Crystal, Case, Theory, Remark, "Energy of the saddle point relative to the starting site, without zero-point energy [eV]"
inward hopping of C atoms at the stepped (10-15) facet of Ru, "1.0 C atoms/nm², from its most stable site up to 2.15 Å deep to that 2.15 to 4.3 Å deep", RPBE on rescaled rev-vdW-DF2 geometries, "not checked against measurements; not the effective barrier, as the route passes a lower minimum that would trap the atom", 2.29
outward diffusion of F at the Ni/Si-terminated NiSi(010) surface, "axes b < a < c, the most weakly bound atom of an adsorbed layer of 5.2 F atoms/nm² (3 per cell), with the others left on the surface, from its most stable site up to 2.15 Å deep to that on the surface", r2SCAN+rVV10 on rescaled rev-vdW-DF2 geometries, "not checked against measurements; a host atom moved far off its site; metastable, as a structure with a displaced host atom lies lower; the saddle leads to a state with a displaced host atom; not the effective barrier, as the route passes a lower minimum that would trap the atom", 0.13
F out-diffusion at the Pd(111) surface, "the most weakly bound atom of an adsorbed layer of 10.1 F atoms/nm² (6 per cell), with the others left on the surface, from its most stable site up to 2.15 Å deep to that on the surface", rev-vdW-DF2, "not checked against measurements; a host atom moved far off its site; metastable, as a structure with a displaced host atom lies lower; the saddle leads to a state with a displaced host atom; not the effective barrier, as the route passes a lower minimum that would trap the atom", 0.06
outward diffusion of F at the Al-terminated NiAl(100) surface, "the most weakly bound atom of an adsorbed layer of 10.6 F atoms/nm² (7 per cell), with the others left on the surface, from its most stable site 2.15 to 4.3 Å deep to that up to 2.15 Å deep", RPBE on rescaled rev-vdW-DF2 geometries, "not checked against measurements; run without spin, though it may be magnetic; not the effective barrier, as the route passes a lower minimum that would trap the atom", 0.32
outward diffusion of O at the N-terminated ε-TaN(10-11) surface, "the most weakly bound atom of an adsorbed layer of 9.5 O atoms/nm² (8 per cell), with the others left on the surface, from its most stable site 2.15 to 4.3 Å deep to that up to 2.15 Å deep", RPBE on rescaled rev-vdW-DF2 geometries, "not checked against measurements; the layer reconstructs the surface, and other reconstructions may be lower; a whole plane shifted sideways, so it may depend on the slab's size; metastable, as a structure with a displaced host atom lies lower; the saddle leads to a state with a displaced host atom; not the effective barrier, as the route passes a lower minimum that would trap the atom", 0.81
diffusion of subsurface H toward the stepped Mo(321) surface, "the most weakly bound atom of an adsorbed layer of 10.8 H atoms/nm² (6 per cell), with the others left on the surface, from its most stable site 2.15 to 4.3 Å deep to that up to 2.15 Å deep", RPBE on rescaled rev-vdW-DF2 geometries, "not checked against measurements; not the effective barrier, as the route passes a lower minimum that would trap the atom", 0.30
S out-diffusion at the Ir(111) surface, "1.7 S atoms/nm², from its most stable site 2.15 to 4.3 Å deep to that up to 2.15 Å deep", rev-vdW-DF2, "not checked against measurements; a host atom moved far off its site; the saddle leads to a state with a displaced host atom; not the effective barrier, as the route passes a lower minimum that would trap the atom", 0.30
outward diffusion of F at the Rh(100) surface, "the most weakly bound atom of an adsorbed layer of 10.4 F atoms/nm² (6 per cell), with the others left on the surface, from its most stable site 2.15 to 4.3 Å deep to that up to 2.15 Å deep", BEEF-vdW on rescaled rev-vdW-DF2 geometries, "not checked against measurements; the saddle leads to a state with a displaced host atom; the saddle leads to a state with another adatom moved; not the effective barrier, as the route passes a lower minimum that would trap the atom", 0.38
outward diffusion of O at the ferromagnetic Ni(111) surface, "the most weakly bound atom of an adsorbed layer of 4.2 O atoms/nm² (2 per cell), with the others left on the surface, from its most stable site 2.15 to 4.3 Å deep to that up to 2.15 Å deep", BEEF-vdW on rescaled rev-vdW-DF2 geometries, "not checked against measurements; not the effective barrier, as the route passes a lower minimum that would trap the atom", 0.97
outward diffusion of F at the Mo/Si-terminated tetragonal MoSi2(110) surface, "1.9 F atoms/nm², from its most stable site 2.15 to 4.3 Å deep to that on the surface", r2SCAN+rVV10 on rescaled rev-vdW-DF2 geometries, "not checked against measurements; metastable, as a structure with a displaced host atom lies over 1 eV lower; the saddle leads to a state with a displaced host atom; not the effective barrier, as the route passes a lower minimum that would trap the atom", 0.09
B diffusion into the Si-terminated (112) surface of tetragonal WSi2, "1.2 B atoms/nm², from its most stable site on the surface to that up to 2.15 Å deep", RPBE on rescaled rev-vdW-DF2 geometries, "not checked against measurements; metastable, as a structure with a displaced host atom lies lower; not the effective barrier, as the route passes a lower minimum that would trap the atom", 0.18
F diffusion from a deeper to a shallower site at Si/Ti-terminated TiSi(210), "axes b < c < a, the most weakly bound atom of an adsorbed layer of 10.3 F atoms/nm² (10 per cell), with the others left on the surface, from its most stable site up to 2.15 Å deep to that on the surface", RPBE on rescaled rev-vdW-DF2 geometries, "not checked against measurements; metastable, as a structure with a displaced host atom lies over 1 eV lower; not the effective barrier, as the route passes a lower minimum that would trap the atom", 0.04